| Crystal | Symmetry | Case | Theory | Computed E$_g$ [eV] |
|---|---|---|---|---|
| Zn$_4$Ag$_3$CuLi | Imm2, No. 44 | +0.5% biaxial strain in the (010) plane | HSE06 | 0.00 |